formula  system  functional  remark  result
amorphous Al2O3 with 7.2 OH per nm², carrying the product of Mo(cht)(CO)3 → Mo(cht)(CO)2* + CO  reaction Mo(cht)(CO)2* + H2 → Mo(cht)(CO)2(H2) (which leaves the surface), A = 1.11 nm² per cell  rev-vdW-DF2//r2SCAN+rVV10  not checked against measurements; one patch of a glass that a learned potential made; the slab has a lower form  activation barrier (from the adsorbed state) 0.83 eV; transition-state energy (relative to the separated reactants) 0.70 eV; reaction energy (from the separated reactants to the adsorbed products) 0.33 eV; reaction energy (from the separated reactants to the separated products) 1.26 eV; desorption energy of the gaseous product 0.93 eV
Cu (111), bare  reaction HfCp(NMe2)3 → C11H22HfN3* + H* (by C-H scission; HfCp(NMe2)3 = (cyclopentadienyl)tris(dimethylamido)hafnium) at a full inhibitor layer of butyl(dimethylamino)dimethylsilane (bound by SiMe2(nBu)(NMe2) → SiC8H20N* + ½ H2; 1.3 per nm²), A = 1.48 nm² per cell  rev-vdW-DF2//r2SCAN+rVV10  not checked against measurements  transition-state energy (relative to the separated reactants) 0.52 eV; activation barrier (from the adsorbed state) 1.31 eV; shift of the transition-state energy by the inhibitor (inhibited less uninhibited surface, each at its best site) 0.86 eV
gas-phase reaction WO2F2 → WO2F + F  -  a collision-limit estimate on r2SCAN-D4//PBE0-D3(BJ)  not checked against measurements  log10 of an upper bound on the high-pressure rate constant in s⁻¹ (200 °C) -47.5; log10 of an upper bound on the high-pressure rate constant in s⁻¹ (300 °C) -36.1; log10 of an upper bound on the high-pressure rate constant in s⁻¹ (400 °C) -28.1
reaction cyclo[CH2CH2CH2CH2CH2]* → cyclo[CH2CH2CH2CH2CH]* + H* on Si-terminated ZrSi2(021) (axes c < a < b)  -  rev-vdW-DF2  this method missed its lab check; the barrier may be too low, as DFT didn't follow the whole path  activation barrier from the adsorbed reactant 1.16 eV; energy of the transition state relative to the gas-phase reactant 0.75 eV
amorphous In-Zn oxide (In:Zn = 1:5)  O atom (neighbours Zn at 2.00 Å (which has 4 O), Zn at 2.00 Å (3 O), Zn at 2.03 Å (4 O), In at 2.19 Å (6 O); 2.61 Å from the defect) at interstitial H (charge -1; as H on metal; nearest metals Zn at 1.7 Å, Zn at 1.7 Å, In at 2.7 Å, In at 3.0 Å and Zn at 3.0 Å)  LAK on r2SCAN geometries  such values missed their lab check; a learned potential made the glass; usually not the lowest form at this charge  quadrupole coupling C_Q of ¹⁷O 1.88 MHz; field-gradient asymmetry η 0.75
the aqueous cleavage of the Ge-O bond of Ge(OH)3-OH by F⁻  3 further explicit waters, etchant at 1 mol/L, an alternative to the lowest path found, associative path  DLPNO-CCSD(T)/CBS//B3LYP-D4 plus ωB97M-V/SMD solvation  this method missed its lab check  Gibbs energy barrier at 25 °C (largest rise from the reactants or any minimum reached first) 78.5 kJ/mol
gas-phase reaction Al(CH3CH(CH3)O)(N(CH3)2)2 → Al(N(CH3)2)2 + CH3CH(CH3)O  -  r2SCAN+rVV10//PBE0-D3(BJ)  not checked against measurements  reaction enthalpy at 298 K 457.1 kJ/mol
amorphous SiO2 with 4.1 OH/nm²  reaction O-[C3H9Si]* + RuCp2 → O-Ru(C5H5)* + [C3H9Si]C5H5 (RuCp2 = bis(cyclopentadienyl)ruthenium) at a full inhibitor layer of (dimethylamino)trimethylsilane (bound by SiMe3(NMe2) + H* → SiC3H9* + C2H7N; 2.8 per nm²), A = 1.45 nm² per cell  r2SCAN+rVV10  not checked against measurements; one patch of a glass that a learned potential made; the slab has a lower form  reaction energy (from the separated reactants to the adsorbed products) 2.39 eV; reaction energy (from the separated reactants to the separated products) 3.57 eV
c-CH2CH2CH2CHCH on Al3Sc(111) with mixed Al/Sc termination  -  RPBE//rev-vdW-DF2  the same calculation in rev-vdW-DF2 missed its lab check  adsorption energy (negative if bound) 0.22 eV; formation energy (against CH4(g) and H2(g)) 5.59 eV
lone Nb atom on a substrate-free pristine 1T-SnS2 single layer  -  r2SCAN+rVV10  not checked against measurements; may not be converged; assumes that the spin changes freely  barrier to pass through the sheet from its deepest site 3.92 eV
adsorbed CNH on Rh(111) with preadsorbed C at 4.0 atoms/nm²  in-plane cell area 1.01 nm²  rev-vdW-DF2  -  shortest bond from adsorbate C to surface Rh 2.05 Å; C-N bond length within the adsorbate 1.23 Å; N-H bond length within the adsorbate 1.02 Å
the reaction 3 Ir(CH2CHCH2)(CO)3(g) + SiHCl3(g) + 5/2 H2(g) → Ir3Si(s) + 3 CH3CHCH2(g) + 9 CO(g) + 3 HCl(g)  -  rev-vdW-DF2  this method missed its lab check, putting depositions too far uphill  electronic reaction energy 4.93 eV; reaction free energy with each gas at 1 bar (200 °C) -1.30 eV; reaction free energy with each gas at 1 bar (300 °C) -2.54 eV; reaction free energy with each gas at 1 bar (400 °C) -3.75 eV